IrSbS (No. 31)
functional: SCAN
hole effective mass (harmonic mean over directions): 0.455 m_e

ordered InTe0.5Se0.25S0.25 (No. 6)
functional: vdW-DF
remark: doubtful: the gap is so narrow that the bands may be inverted
hole effective mass (harmonic mean over directions): 0.153 m_e

Fe2SbAsS2 (No. 7)
functional: LDA
remark: doubtful
hole effective mass (harmonic mean over directions): 1.000 m_e

In4Ga2As3P3 (No. 1)
functional: r2SCAN
hole effective mass (harmonic mean over directions): 0.122 m_e
energy of mixing ΔE_mix (reference states: In2GaP3 and In2GaAs3, both in space group Imm2): 9.222 meV/atom